Calculated properties

[DFT (r2SCAN)] As2LaNi2 (space group I4/mmm): average La Bader charge = 1.55 e, average Ni Bader charge = -0.07 e, average As Bader charge = -0.71 e
[DFT (r2SCAN)] Ca11Si4O18S (space group I4/mmm): average Ca Bader charge = 1.60 e, average Si Bader charge = 3.30 e, average O Bader charge = -1.63 e, average S Bader charge = -1.52 e
[DFT (r2SCAN)] Ce2PbZn5 (space group Cmcm): average Ce Bader charge = 1.42 e, average Zn Bader charge = -0.33 e, average Pb Bader charge = -1.18 e
[DFT (r2SCAN)] GaIr2Sr2Zn (space group Ibam): average Sr Bader charge = 1.31 e, average Ir Bader charge = -1.68 e, average Zn Bader charge = 0.26 e, average Ga Bader charge = 0.48 e
[DFT (r2SCAN)] Ga7RhSr2 (space group P-4m2): average Sr Bader charge = 1.37 e, average Rh Bader charge = -0.88 e, average Ga Bader charge = -0.26 e
[DFT (r2SCAN)] InIrZr (space group Pnma): average Zr Bader charge = 1.66 e, average Ir Bader charge = -1.91 e, average In Bader charge = 0.25 e
[DFT (r2SCAN)] Ni4Sc3Sn4 (space group Immm): average Sc Bader charge = 1.52 e, average Ni Bader charge = -0.60 e, average Sn Bader charge = -0.54 e
[DFT (r2SCAN)] BaCuGa2Ir (space group P4/mmm): average Ba Bader charge = 1.26 e, average Ir Bader charge = -1.42 e, average Cu Bader charge = -0.19 e, average Ga Bader charge = 0.18 e
[DFT (r2SCAN)] Au2La8Pt (space group C2/m): average La Bader charge = 0.82 e, average Pt Bader charge = -2.34 e, average Au Bader charge = -2.10 e
[r²SCAN+rVV10] LiPdH2F8 (space group P-1): average Li Bader charge = 0.92 e, average Pd Bader charge = 2.07 e, average H Bader charge = 0.76 e, average F Bader charge = -0.56 e
[DFT (r2SCAN)] CoZr3 (space group Cmcm): average Zr Bader charge = 0.64 e, average Co Bader charge = -1.92 e
[r²SCAN+U] FeO4Pd (space group I41md): average Fe Bader charge = 2.00 e, average Pd Bader charge = 1.60 e, average O Bader charge = -0.90 e